Simulation summary

| Compound | Space group | Case | Functional | Remark | Bader charge (lower of 2 distinct values) [e] | Bader charge (higher of 2 distinct values) [e] | Minimum Zn–S separation (smallest of its 2 different values) [Å] | d_min(Zn–S), higher of 2 distinct values [Å] |
|---|---|---|---|---|---|---|---|---|
| ZnS (zinc(II) sulfide) | #216 | (111) surface, 18.7 Å thick slab, stepped cut, 7.63 × 7.63 Å surface cell, γ = 60°, topmost Zn atom on one of the two faces | r2SCAN | may depend on the slab's thickness | 0.88 | 0.94 | 2.225 | 2.275 |